Within DD-PBE0 on HSE06 geometries, a Re_Al center in sapphire (Al₂O₃) (charge -1, spin 1/2, about C1 symmetry, nucleus: Al with 6 O at 1.81 to 2.00 Å, 3.28 Å from the atom with the most spin) is found to have an e²qQ/h of ²⁷Al of -4.10 MHz and a spin-up minus spin-down electron count in the atom's Voronoi cell of 0.003 electrons.
An Ag_Al center in wurtzite AlN in P6₃mc, no. 186 (charge 0, spin 1, about C1 symmetry, nucleus: Al with 4 N at 1.88 to 1.90 Å, 4.59 Å from the atom with the most spin) was studied in DD-PBE0 on HSE06 geometries, where its e²qQ/h of ²⁷Al equals 3.18 MHz and its spin-up minus spin-down electron count in the atom's Voronoi cell equals 0.000 electrons.